r2SCAN meta-GGA gives TiSiO4 (Cmmm) a hole effective mass (harmonic mean over directions) of 1.738 m₀.
revPBE predicts that InCuPI (#24) ([010]–[001] shear strain: +4.5%) (remark: doubtful: the differences between the cells may be largely numerical noise or rounding) has a hole effective mass (harmonic mean over directions) of 0.204 m₀.
DFT-LDA gives layered perovskite MnK2F4 (remark: doubtful) a hole effective mass (harmonic mean over directions) of 6.215 m₀.
DFT (PBEsol) predicts that Zn3MgTe4 (#156) has a hole effective mass (harmonic mean over directions) of 0.232 m₀.
MS2 gives TaSbO5 (P2/m) a hole effective mass (harmonic mean over directions) of 1.593 m₀.
DFT (PBE) gives Ga2InScO6 (#164) a hole effective mass (harmonic mean over directions) of 2.203 m₀.
PBE+D3(BJ) predicts that GaIn3Te2Se2 (#156) (remark: doubtful: the gap is so narrow that the bands may be inverted) has a hole effective mass (harmonic mean over directions) of 0.081 m₀.
DFT (PBEsol) gives Pb2Cs2Cl3Br3 (#99) a hole effective mass (harmonic mean over directions) of 0.325 m₀.